DFT results

Task: estimate the band alignment (HSE06, as a correction to r²SCAN) result for a (100)-oriented monoclinic Nb₄Ag₂O₁₁ surface [Cc, monoclinic] (remark: from the mean of two faces 0.9 eV apart).
Answer: HSE06 CBO vs. InP -0.62 eV, HSE06 hole injection barrier from InP 3.02 eV and limiting energy barrier from InP at the lowest-energy facet with the HSE06 hybrid functional -0.62 eV

Task: estimate the r2SCAN result for hexagonal Al₅Ba₄ [P6₃/mmc, hexagonal].
Answer: formation enthalpy -0.30 eV/atom

Task: estimate the the study of adsorption in HSE06 (starting from r²SCAN's structures) result for a (112̄4)-oriented hexagonal AuKTe surface [P6₃/mmc, hexagonal] (remark: at this coverage).
Answer: DFT-HSE06 adsorption energy of atomic hydrogen 0.80 eV

Q: What does the study of a defect (r²SCAN, against HSE06's band edges) give for gallium in an interstitial position (Gaᵢ) in tetragonal CuAg₂PSe₄ [I4̄, tetragonal]?
A: The defect formation energy at mid-gap under the most favorable growth conditions is 2.62 eV and the energy to form the interstitial from its elemental reservoir at a mid-gap Fermi level is 0.77 eV.